Calculated properties

We ran BLYP on the PtPdAgB(11-20) surface (R3m, no. 160) (film thickness 4.6 Å) (remark: doubtful: it includes the strain energy of another functional's geometry) and found that its surface energy σ is 0.94 J/m^2.
When the (010) surface of K2BeO2 (P21/c) (5.7 Å film) is calculated with GGA-PBEsol, the surface energy σ is 0.39 J/m^2.